## Pt2CaO4 (P4_2/mmc, no. 131), neutral Pt_{Ca} center, 28-atom cell
r2SCAN+SOC results
density of states within about 0.4 eV of the Fermi energy: 0.483 states/eV per atom

## Lu4NO3 (Pm-3m, no. 221)
PBEsol results
density of states within about 0.4 eV of the Fermi energy: 0.303 states/eV per atom

## TaNbRu6 (I4/mmm)
MS0 results
density of states within about 0.4 eV of the Fermi energy: 1.061 states/eV per atom

## PdRhCa2N (P4/mmm, no. 123), C_{N} center, 1 in 6
PBEsol results
density of states within about 0.4 eV of the Fermi energy: 0.439 states/eV per atom

## rock-salt thorium monocarbide, P_{C} center, 1 in 16
optPBE-vdW results
density of states within about 0.4 eV of the Fermi energy: 0.467 states/eV per atom

## GaNi2V (P6_3/mmc, no. 194)
r2SCAN+rVV10 results
density of states within about 0.4 eV of the Fermi energy: 0.730 states/eV per atom

## Cu3Pt5 (R-3m, no. 166)
vdW-DF2 results
density of states within about 0.4 eV of the Fermi energy: 0.704 states/eV per atom

## Nb5C4N (R-3m, no. 166), S_{N} center, 1 in 4
r2SCAN results
density of states within about 0.4 eV of the Fermi energy: 0.357 states/eV per atom